Simulation summary

When tetragonal RhV8 (space group I4/mmm, no. 139) (-1.2% uniaxial strain along [001]) is calculated with r2SCAN meta-GGA, the calculated VBM–CBM gap is 0.00 eV.
We ran HSE06 hybrid DFT on MoSnPt2Se8 (space group P2/m) and found that its electronic DOS in a window of about ±0.4 eV centered on the Fermi energy is 0.242 states/eV per atom.